First-principles data

r2SCAN+rVV10 predicts that yttrium disilicate (110) (thortveitite type) with an iridium(001) overlayer has an interlayer distance at the interface of 2.06 Å.